DFT results

Q: What does DFT (PBEsol) give for wurtzite GaN with Mg on 8.33% of the cation sites and Hf on 8.33% of the cation sites ((0001) film at 0% biaxial strain, one quasi-random Ga40Mg4Hf4N48 cell, lowest unconstrained path found for polarization reversal in 48 formula units) (remark: not checked against measurements)?
A: The ferroelectric switching barrier is 97.0 meV per formula unit.

Task: estimate the r2SCAN meta-GGA result for wurtzite ZnS with Mg on 8.33% of the cation sites (stress-free, one quasi-random Zn44Mg4S48 cell, uniform polarization reversal through the layered hexagonal structure) (remark: not checked against measurements).
Answer: ferroelectric switching barrier 323.3 meV per formula unit and energy of the switched state referenced to the as-built state, dopants staying on the same sites 0.0 meV per formula unit